DFT results

orthorhombic Li2Se3Si in #44, in the Li2GeSe3 lattice; B3LYP; calculated smallest direct gap: 2.116 eV